First-principles data

Compound	Space group	Case	Theory	Remark	Result
SiHMe3 adsorbed on chlorinated monoclinic HfO2(-111), with 2.3 terminal Cl and 6.9 bridging Cl per nm²	-	coverage 0.76 per nm², intact	r2SCAN+rVV10	-	deformation energy of the surface 0.02 eV; E(adsorbate in adsorbed geometry) − E(relaxed free adsorbate) 0.01 eV; interaction energy of the strained adsorbate and surface in the distortion/interaction analysis -0.42 eV; ΔEc,nl on adsorption (nonlocal dispersion term) -0.28 eV
initially bare α-quartz SiO2(0001), closed by siloxane bridges, then modified (added HF: 0.7 per nm²)	-	recoil ejection of F from the surface, kick along the outward normal to the F atom, which has 1 F-Si bond to the surface and is outermost, 1.44 nm² cell at 0 K	HSE06 on r2SCAN geometries	not checked against measurements	frozen-geometry removal energy E_rem of neutral F 6.92 eV
wurtzite Zn₀.₆₇Mg₀.₃₃O:Na (4.17% of cation sites) with compensating O vacancies (2.08% of O sites)	-	stress-free, one quasi-random Zn30Mg16Na2O47 cell, single domain	DFT-LDA	not checked against measurements	elastic tensor component C11 194 GPa; elastic tensor component C12 117 GPa; elastic tensor component C13 103 GPa; elastic tensor component C33 177 GPa; elastic tensor component C44 39 GPa
t-ZrO₂:Ba (P42/nmc) with 3.12% Ba on the cation sublattice and 1.56% charge-compensating V_O on the O sublattice	-	clamped to the polar phase's (001) plane at -3% biaxial strain, in its own lowest orientation, one quasi-random Zr31BaO63 cell	r2SCAN+rVV10	not checked against measurements	shortest axis of the pseudocubic unit cell 4.910 angstrom; intermediate edge length of the pseudocubic cell 5.133 angstrom; longest pseudocubic lattice parameter 5.276 angstrom
two-atom system of uncharged Sr and Hf in free space	-	lowest electronic state found, the interaction energy over the bare nuclei's repulsion	scalar-relativistic r2SCAN	not checked against measurements	ratio of the interatomic potential to the unscreened nuclear Coulomb repulsion at 0.35 Å 0.0824; ratio of the interatomic potential to the unscreened nuclear Coulomb repulsion at 0.4 Å 0.0645; ratio of the interatomic potential to the unscreened nuclear Coulomb repulsion at 0.45 Å 0.0511; ratio of the interatomic potential to the unscreened nuclear Coulomb repulsion at 0.5 Å 0.0406; ratio of the interatomic potential to the unscreened nuclear Coulomb repulsion at 0.6 Å 0.0255; ratio of the interatomic potential to the unscreened nuclear Coulomb repulsion at 0.7 Å 0.0167
cyclo[C(CHCH₂)CHCHCHCH]* + O* → cyclo[C(CHCH)CHCHCHCH]* + OH* on Ir(111)	-	-	RPBE//rev-vdW-DF2	not checked against measurements	reaction energy for separately adsorbed reactants and products 0.32 eV
layered hexagonal (held flat) GaN with Sr on 8.33% of the cation sites and Ti on 8.33% of the cation sites	-	stress-free, one quasi-random Ga40Sr4Ti4N48 cell	r2SCAN+rVV10	-	cell volume per cation 23.42 Å^3; lattice parameter ratio c/a 1.377
dissociative electron attachment to gas-phase SnH₃(NH₂) forming NH₂⁻ and SnH₃	-	-	PBE0-D3(BJ)//ωB97X-D3(BJ)	not checked against measurements	0 K thermochemical limit for the reaction 2.48 eV
fivefold-coordinated site on the α-AlF₃ (01-12) surface	-	reaction Al* + 3 F* + THF(g) → Al vacancy + AlF3(THF)(g) at a top Al atom (originally bonded to 5 F), 1.92 nm² cell	ωB97M-V//r2SCAN+rVV10	not checked against measurements	total reaction energy per atom removed 3.72 eV
amorphous In-Ga-Zn oxide (In:Ga:Zn = 1:1:4)	-	O atom (bonded to 1 In and 3 Zn; 2.67 Å from the defect) (the lower in shift of 2 such) at an O vacancy holding one H (charge -1; as H on metal; the missing O was bonded to 4 Zn; nearest metals Zn at 1.5 Å, Zn at 1.7 Å, In at 2.1 Å, Zn at 2.7 Å and Zn at 3.3 Å)	r2SCAN meta-GGA	not checked against measurements; a learned potential made the glass; it may ionize in a larger cell; metals trap two of the electrons, and in HSE06 such forms are almost never as stable as charge +1; without the cell's charged background, about 0.2 eV higher per unit of positive charge; with the core hole its sign may differ	initial-state oxygen 1s core-electron binding energy minus its mean value in the film without defects -0.51 eV; O 1s BE shift (initial state only, same atom, defective minus pristine) -0.35 eV
the gas-phase dissociative electron attachment e⁻ + W(OMe)2 → W(OMe)⁻ + OCH3	-	-	PBE0-D3(BJ)//ωB97X-D3(BJ)	not checked against measurements; a ground state's spin is unsure	0 K thermochemical limit for the reaction 4.22 eV
HNMe2 adsorbed on 4H-SiC(0001), with one H on each top Si atom	-	coverage 1.02 per nm², intact	r2SCAN+rVV10	-	net Bader charge of the adsorbate 0.00 e; change in vacuum level on adsorption -0.39 eV
surface step CH₂C(O)CHO* + O* → CH₂C(O)CO* + OH* on the (111) face of copper	-	-	rev-vdW-DF2	this method missed its lab check	activation energy relative to the separately adsorbed reactants 1.22 eV
SiH2(NMe2)2 adsorbed on bare C54-TiSi2(001)	-	coverage 0.64 per nm², intact	rev-vdW-DF2	not checked against measurements; the thin slab distorts; the surface is metastable, as it has a lower form	E_ads (negative for stable adsorption) -1.98 eV
an O vacancy holding one H in amorphous Ga-Zn oxide (Ga:Zn = 1:5)	-	charge -1, with H bonded to Ga at 1.62 Å, Zn at 1.90 Å, and 2.78 Å from the nearest O	r2SCAN meta-GGA	a learned potential made the glass; this method's wavenumbers just missed their lab check	largest harmonic wavenumber of the hydrogen vibrations 1693 cm-1; Bader net charge on hydrogen -0.45 e
the gas-phase reaction Si(CH3)3(N(CH3)2) → Si(CH2)(CH3)(N(CH3)2) + CH4	-	-	rev-vdW-DF2//PBE0-D3(BJ)	not checked against measurements	molar enthalpy of reaction at 298 K 183.9 kJ mol⁻¹
reaction GaFBr(g) → GaBr(g) + F(g)	-	-	CCSD(T)//ωB97X-D3(BJ)	not checked against measurements	bond strength (BDE, 0 K) 3.14 eV
BN	F-43m	Zr on B's site, charge +1, no free-carrier scattering	HSE06 (partly with r2SCAN force constants) + T-matrix and Boltzmann transport	the same calculation in r2SCAN missed its lab check on dopants that give free carriers; the defect's scattering is probably a little low; from a small supercell, whose images affect the defect strongly	κ_lat(300 K) at a defect concentration of 1×10¹⁷ cm⁻³ 898 W/m·K; κph (T = 300 K, n_def = 1 × 10¹⁸ cm⁻³) 857 W/m·K; phonon thermal conductivity at 300 K and a defect density of 1 × 10¹⁹ cm⁻³ 675 W/m·K; phonon thermal conductivity at 300 K and a defect density of 1 × 10²⁰ cm⁻³ 288 W/m·K; κL at 300 K with 1 × 10²¹ defects/cm³ 68.4 W/m·K
Be-doped rock-salt MgO (4 Be replacing Mg in 16 formula units)	-	one quasi-random cell, (111) film clamped to the lattice of VN, space group P1, pseudocubic axes a ≤ b ≤ c, single domain at 0 K and fixed strain	DFT (PBEsol)	the same calculation in r2SCAN+rVV10 missed its lab check; for one orientation of the dopants; r2SCAN+rVV10 misses the rise in permittivity seen in real (Be,Mg)O films	mean static relative permittivity 10.1; total (electronic + ionic) out-of-plane dielectric constant 10.7; static dielectric tensor component εaa 10.3; static εr along b 9.53; static εr along c 10.6
the reaction Si3H8* → SiH3SiH2* + SiH3* on Ni/Si-terminated NiSi(010) (axes b < a < c)	-	-	rev-vdW-DF2	this method missed its lab check	apparent activation barrier, referenced to the gas-phase reactant -0.92 eV
gaseous WCp⁺	-	quintet, cation of: (cyclopentadienyl)tungsten	r2SCAN-D4//ωB97X-D3(BJ)	the singlet is spin-contaminated, so the true gap may differ much; a ground state's spin is unsure; the ion may have a lower form	singlet–quintet electronic energy gap, E(singlet) − E(quintet) 0.33 eV
corundum (Al₂O₃)	-	Sb_Al, net spin 0 μB at charge +2 and 1 μB at charge +1	HISS	one charge is never the lowest (negative U); such values missed their lab check	reorganisation energy λ for q = +2, starting at the q = +1 equilibrium geometry 2.05 eV; mean number of phonons emitted (Huang–Rhys factor) on relaxing in charge state +2 from the charge +1 geometry 35; 1D effective phonon energy ħΩ, charge +2, +2/+1 CCD 53 meV; reorganisation energy λ for q = +1, starting at the q = +2 equilibrium geometry 2.18 eV; mean number of phonons emitted (Huang–Rhys factor) on relaxing in charge state +1 from the charge +2 geometry 37; 1D effective phonon energy ħΩ, charge +1, +2/+1 CCD 53 meV
amorphous In-Ga-O with In:Ga = 3:1	-	In atom (bonded to 6 O; 3.96 Å from the defect) at an O vacancy (charge +2; the missing O was bonded to 2 In and 1 Ga; nearest metals In at 2.1 Å, Ga at 2.4 Å, In at 2.8 Å, In at 3.1 Å and In at 3.5 Å)	r2SCAN meta-GGA	not checked against measurements; a learned potential made the glass; includes a lasting rearrangement of the glass; without the cell's charged background, about 0.2 eV higher per unit of positive charge; with the core hole its sign may differ	initial-state indium 1s core-electron binding energy minus its mean value in the film without defects -0.04 eV; In 1s BE shift (initial state only, same atom, defective minus pristine) -0.12 eV
amorphous In-Zn-O with In:Zn = 5:1	-	Zn atom (bonded to 4 O at 1.92 to 2.00 Å), defect-free, quenched sample 2	r2SCAN with semicore states	such values missed their lab check; a learned potential made the glass	C_Q (e²qQ/h) of ⁶⁷Zn -21.9 MHz
two-atom system of uncharged Sr and Re in free space	-	lowest electronic state found, relative to the separate atoms	scalar-relativistic LDA	not checked against measurements; lacks spin-orbit coupling, which matters here	energy relative to the separated atoms at R = 1.8 Å 3.853 eV; energy relative to the separated atoms at R = 2 Å 0.322 eV; energy relative to the separated atoms at R = 2.2 Å -0.871 eV; energy relative to the separated atoms at R = 2.4 Å -1.223 eV; energy relative to the separated atoms at R = 2.6 Å -1.158 eV
bilayer of a-Y₂O₃ on top of a-SiO₂	-	mean line of the regular Y atoms inside the amorphous Y2O3 in a stack	PBEsol on HSE06 geometries	one small model of the interface	site-to-site standard deviation of the initial-state Y 3d binding energy shift 0.36 eV
initially bare bixbyite In2O3(111), after adsorbing 10.1 HF per nm²	-	removal of one surface atom as H2O(g), 1.78 nm² cell	RPBE//r2SCAN+rVV10	not checked against measurements; a rebuilt layer, which a real surface needn't reach; an upper bound	lowest-energy removal cost among the sites examined, any ligands taken off the surface 0.55 eV
amorphous In-Zn-O with In:Zn = 1:3	-	Zn atom (bonded to 4 O; 2.26 Å from the defect) at interstitial H (charge -1; as a hydroxyl; nearest metals Zn at 2.2 Å, Zn at 2.3 Å, In at 2.5 Å, In at 2.6 Å and In at 2.6 Å)	r2SCAN meta-GGA	not checked against measurements; a learned potential made the glass; it may ionize in a larger cell; metals trap two of the electrons, and in HSE06 such forms are almost never as stable as charge +1; includes a lasting rearrangement of the glass; without the cell's charged background, about 0.2 eV higher per unit of positive charge; with the core hole its sign may differ	initial-state zinc 1s core-electron binding energy minus its mean value in the film without defects 0.84 eV; Zn 1s BE shift (initial state only, same atom, defective minus pristine) 0.71 eV
Σ5 (210)[001] symmetric tilt grain boundary in rutile SnO2	-	-	DFT (PBEsol)	not checked against measurements; may depend on the cell's size	work of separation 1.45 J/m2
reaction Pt(MeCp)(CH3)3* → Pt(CH3)3* + (MeCp)* on Si-terminated PtSi(011) (axes b < a < c)	-	-	rev-vdW-DF2	this method puts whole depositions too far uphill	reaction energy for separately adsorbed reactants and products -1.91 eV
Al(N(CH₃)₂)Br₂* on Al-terminated γ-TiAl(110)	-	-	optB88-vdW//rev-vdW-DF2	the same calculation in rev-vdW-DF2 missed its lab check on binding energies	adsorption free energy in the harmonic approximation at 200 °C and 10 Pa -1.08 eV; adsorption free energy in the harmonic approximation at 300 °C and 10 Pa -0.79 eV; adsorption free energy in the harmonic approximation at 400 °C and 10 Pa -0.50 eV
ligand substitution in water (C₃H₂O₄²⁻ + [Sc(H₂O)₇]³⁺ ⇌ [Sc(C₃H₂O₄)(H₂O)₄]⁺ + 3 H₂O)	-	ligand, in any protonation state: malonate	ωB97M-V/SMD//B3LYP-D4 with 12 explicit outer waters	this method missed its lab check; the method's mean absolute error on like measurements is 1.8 log units	log10 of the complex formation constant at 25 °C 12.0; standard Gibbs free energy of reaction at 25 °C -68.2 kJ mol⁻¹